Simulation summary

With DFT (r2SCAN), we obtain for Sn3AlZn4Ba2 (C222) a unit-cell parameter a of 6.574 angstrom, a b-axis length of 6.580 angstrom and a c lattice constant of 11.39 angstrom.

Calculations on Pb_Bi in trirutile-type Bi2MgO6 (25% Pb doping) with DFT (r2SCAN) yield a unit-cell parameter a of 4.864 angstrom, a c lattice constant of 9.802 angstrom, a ⟨d⟩ from the doped site to its 6 NNs of 2.165 angstrom and a lattice volume change on a per-atom basis of 1.324 %.

With r2SCAN+D3(BJ), we obtain for Se substituting for Cl in N5S5Cl (C2/c) (1 in 4) a unit-cell parameter a of 7.960 angstrom, a b-axis length of 14.22 angstrom, a c lattice constant of 7.261 angstrom, a ⟨d⟩ from the doped site to its 16 NNs of 3.414 angstrom and a lattice volume change on a per-atom basis of 0.463 %.

Calculations on Cl_S in ordered WS0.5Se0.5Te (P3m1) (1 of 4 replaced) with r2SCAN+D3(BJ) yield a unit-cell parameter a of 3.393 angstrom, a c lattice constant of 13.45 angstrom, a ⟨d⟩ from the doped site to its 3 NNs of 2.558 angstrom and a lattice volume change on a per-atom basis of 1.101 %.

Calculations on Cl_S (site 2 of 5) in Cd3Pb4S5Te2 (Cm) (10% Cl doping) with DFT (r2SCAN) yield a unit-cell parameter a of 18.34 angstrom, a b-axis length of 4.181 angstrom, a c lattice constant of 10.37 angstrom, a ⟨d⟩ from the doped site to its 6 NNs of 3.128 angstrom and a lattice volume change on a per-atom basis of 1.077 %.

With DFT-PBEsol, we obtain for Ge_Bi in a sheet of BiSb3S3Te3 (1 of 4 replaced) a unit-cell parameter a of 4.049 angstrom, a b-axis length of 7.039 angstrom, a distance between the outermost atomic planes of 7.490 angstrom, a ⟨d⟩ from the doped site to its 6 NNs of 2.810 angstrom and a relative variation of the area per atom of -1.424 %.

Calculations on Rh_Sr in rock-salt SrO (1 of 27 replaced) with DFT (r2SCAN) yield a unit-cell parameter a of 5.131 angstrom, a ⟨d⟩ from the doped site to its 6 NNs of 2.470 angstrom and a lattice volume change on a per-atom basis of -1.676 %.

Calculations on Ni_Pt in Pt2YGe (P63/mmc) (1 of 16 replaced) with DFT (r2SCAN) yield a unit-cell parameter a of 4.328 angstrom, a c lattice constant of 9.113 angstrom, a ⟨d⟩ from the doped site to its 11 NNs of 2.813 angstrom and a lattice volume change on a per-atom basis of -0.729 %.

Calculations on Cu2ZrSSeTe (C2/m) with hybrid DFT (HSE06) yield a unit-cell parameter a of 19.43 angstrom, a b-axis length of 3.965 angstrom, a c lattice constant of 7.294 angstrom, a ρ of 5.464 g/cm³, an average nearest-neighbor distance of 2.454 angstrom and a β (conventional cell) of 98.71 deg.

Calculations on S substituting for O (2-fold site) in CaGa2As2O7 (R32) (4.76% S) with hybrid DFT (HSE06) yield a unit-cell parameter a of 5.188 angstrom, a c lattice constant of 24.46 angstrom, a ⟨d⟩ from the doped site to its 2 NNs of 2.198 angstrom and a lattice volume change on a per-atom basis of 3.203 %.

Calculations on Pt_Ga in chalcopyrite GaAgS2 (I-42d) (1 of 8 replaced) with DFT (r2SCAN) yield a unit-cell parameter a of 5.722 angstrom, a c lattice constant of 10.51 angstrom, a ⟨d⟩ from the doped site to its 4 NNs of 2.335 angstrom and a lattice volume change on a per-atom basis of 0.066 %.

Calculations on HfZrTi2N4 (P4/mmm) with DFT (r2SCAN) yield a unit-cell parameter a of 3.126 angstrom and a c lattice constant of 8.840 angstrom.

With DFT (r2SCAN), we obtain for Pb_Ti in Al2Ti (C2/m) (1 of 18 replaced) a unit-cell parameter a of 12.15 angstrom, a b-axis length of 3.940 angstrom, a c lattice constant of 4.005 angstrom, a ⟨d⟩ from the doped site to its 12 NNs of 2.915 angstrom and a lattice volume change on a per-atom basis of 1.700 %.

With DFT-PBEsol, we obtain for a (100) film of Au2YbSi2 (approximately 11 Å thick) a unit-cell parameter a of 4.252 angstrom, a b-axis length of 10.02 angstrom, an average nearest-neighbor distance of 2.548 angstrom and a distance between the outermost atomic planes of 8.820 angstrom.

With DFT (r2SCAN), we obtain for Br_Cl in VH4O2Cl2 (C2/m) (1 of 10 replaced) (remark: not the ground state) a unit-cell parameter a of 7.290 angstrom, a b-axis length of 8.814 angstrom, a c lattice constant of 3.647 angstrom, a ⟨d⟩ from the doped site to its 2 NNs of 2.288 angstrom and a lattice volume change on a per-atom basis of 1.521 %.

Calculations on La_Ba in BaSbAs (P21/m) (1 of 8 replaced) with DFT (r2SCAN) yield a unit-cell parameter a of 4.660 angstrom, a b-axis length of 4.329 angstrom, a c lattice constant of 9.737 angstrom, a ⟨d⟩ from the doped site to its 10 NNs of 3.412 angstrom and a lattice volume change on a per-atom basis of -2.465 %.